Within r²SCAN with HSE06 band edges, VIr on SiGe(001) (remark: this method failed its lab check) is found to have an n-SBH of 0.71 eV and a p-SBH of 0.33 eV.
a hexagonal Mg(101̄0)/orthorhombic Sr₂Si(100) stack was studied in r²SCAN+rVV10 with HSE06 band edges (remark: this method failed a lab check: a barrier's change between two metals on one substrate), where its n-SBH equals 0.13 eV and its p-SBH equals 0.66 eV.
an orthorhombic SrRuO₃(100)/perovskite YCrO₃(001) stack was studied in r²SCAN+rVV10 with HSE06 band edges (remark: this method failed a lab check: a barrier's change between two metals on one substrate), where its n-SBH equals 2.79 eV and its p-SBH equals 1.64 eV.
the InAs(110)–CoSi₂ interface was studied in r²SCAN with HSE06 band edges (remark: this method failed a lab check: a barrier's change between two contacts on one III–V crystal; this method failed a lab check: a barrier's change between two nitrides or other such compounds on Si or Ge), where its n-SBH equals -0.41 eV and its p-SBH equals 0.66 eV.
Within r²SCAN with HSE06 band edges, the 4H-SiC(0001̄)–LaPt₂ interface (remark: this method failed its lab check) is found to have an n-SBH of 0.66 eV and a p-SBH of 2.47 eV.
the BAs(001)–HfSi interface was studied in r²SCAN with HSE06 band edges (remark: this method failed a lab check: a barrier's change between two contacts on one III–V crystal; this method failed a lab check: a barrier's change between two nitrides or other such compounds on Si or Ge), where its n-SBH equals 1.18 eV and its p-SBH equals 0.59 eV.
monolayer GeS on TiC(100) was studied in r²SCAN+rVV10 with HSE06 band edges (remark: the sheet didn't stay whole; this method failed a lab check: a barrier's change between two contacts, against spectra), where its n-SBH equals 1.909 eV and its p-SBH equals 0.49 eV.
Within r²SCAN+rVV10 with HSE06 band edges, P-6m2 TaN(10-10) on R-3m NaHF2(01-12) (remark: this method failed a lab check: a barrier's change between two metals on one substrate) is found to have an n-SBH of 3.85 eV and a p-SBH of 5.57 eV.
the GaN(0001̄)–Lu₅Si₃ interface was studied in r²SCAN with HSE06 band edges (remark: this method failed its lab check), where its n-SBH equals 0.42 eV and its p-SBH equals 2.73 eV.
the AlAs(001)–NbSi₂ interface was studied in r²SCAN with HSE06 band edges (remark: this method failed a lab check: a barrier's change between two contacts on one III–V crystal; this method failed a lab check: a barrier's change between two nitrides or other such compounds on Si or Ge), where its n-SBH equals 0.87 eV and its p-SBH equals 1.12 eV.
the Si(100)–Ta₂Se interface was studied in r²SCAN with HSE06 band edges (remark: this method failed its lab check), where its n-SBH equals 0.42 eV and its p-SBH equals 0.70 eV.
the AlGaN₂(101̄0)–Ti₃Pt interface was studied in r²SCAN with HSE06 band edges (remark: this method failed its lab check), where its n-SBH equals 1.15 eV and its p-SBH equals 3.04 eV.
Within r²SCAN+rVV10 with HSE06 band edges, single-layer MoSe₂/Fe(110) (remark: this method failed a lab check: a barrier's change between two contacts, against spectra) is found to have an n-SBH of 0.776 eV and a p-SBH of 1.029 eV.
Within r²SCAN+rVV10 with HSE06 band edges, an antifluorite Rh₂P(111)/InSe(0001) (P6̄m2) stack (remark: this method failed a lab check: a barrier's change between two metals on one substrate) is found to have an n-SBH of 0.01 eV and a p-SBH of 1.09 eV.
Within r²SCAN+rVV10 with HSE06 band edges, a WC-type MoP(101̄0)/cubic GaN(100) stack (remark: this method failed a lab check: a barrier's change between two metals on one substrate) is found to have an n-SBH of 0.63 eV and a p-SBH of 2.37 eV.
Within r²SCAN+rVV10 with HSE06 band edges, single-layer WSSe (S side down)/Zr(0001) (remark: this method failed a lab check: a barrier's change between two contacts, against spectra) is found to have an n-SBH of 0.695 eV and a p-SBH of 1.235 eV.
Fe(110) on Si2N2O(010) (sinoite structure) was studied in r²SCAN+rVV10 with HSE06 band edges, where its n-SBH equals 3.93 eV.
the CdSe(0001)–W interface was studied in r²SCAN with HSE06 band edges (remark: this method failed a lab check: a barrier's change between two contacts on one III–V crystal; this method failed a lab check: a barrier's change between two nitrides or other such compounds on Si or Ge), where its n-SBH equals -0.58 eV and its p-SBH equals 2.00 eV.
Within r²SCAN with HSE06 band edges, the Si(110)–ZrSi₂ interface, with interfacial Sn (remark: this method failed its lab check) is found to have an n-SBH of 0.46 eV and a p-SBH of 0.66 eV.
an orthorhombic BaAg₂(011)/orthorhombic Ca₂SnO₄(010) stack was studied in r²SCAN+rVV10 with HSE06 band edges (remark: this method failed a lab check: a barrier's change between two metals on one substrate), where its n-SBH equals 1.01 eV and its p-SBH equals 3.47 eV.
Within r²SCAN with HSE06 band edges, TaAl3 on β-Ga2O3(100) (remark: this method failed its lab check) is found to have an n-SBH of -0.12 eV and a p-SBH of 4.30 eV.
Experiment gives Au on Al2O3 (amorphous) a Schottky barrier for electrons of 4.1 eV (ALD film on (100) Si, not crystallized, internal photoemission). Within r²SCAN+rVV10 with HSE06 band edges, Au(111) on corundum-structured Al₂O₃(112̄0) is found to have an n-SBH of 3.44 eV.
Fddd TiGe2(010) on Fm-3m NdN(100) was studied in r²SCAN+rVV10 with HSE06 band edges (remark: this method failed a lab check: a barrier's change between two metals on one substrate; 4f levels left out), where its n-SBH equals -0.37 eV and its p-SBH equals 0.87 eV.
Within r²SCAN with HSE06 band edges, CuS2 on 4H-SiC(0001) (remark: this method failed its lab check) is found to have an n-SBH of 0.70 eV and a p-SBH of 2.44 eV.